Calculated properties

[r2SCAN meta-GGA] BaSi in Pnma, neutral silicon vacancy, supercell of 32 atoms: electronic DOS in a window of about ±0.4 eV centered on the Fermi energy = 0.395 states/eV per atom
[DFT (PBEsol)] Sc6Ge2PS3 in P-1: electronic DOS in a window of about ±0.4 eV centered on the Fermi energy = 0.282 states/eV per atom
[r²SCAN+rVV10] ScPtNiSn in F-43m, neutral Sn-on-Pt antisite, 32-atom cell: electronic DOS in a window of about ±0.4 eV centered on the Fermi energy = 0.476 states/eV per atom
[HSE06 hybrid DFT] Cu2ZnAlSe4 in I-42m: electronic DOS in a window of about ±0.4 eV centered on the Fermi energy = 0.412 states/eV per atom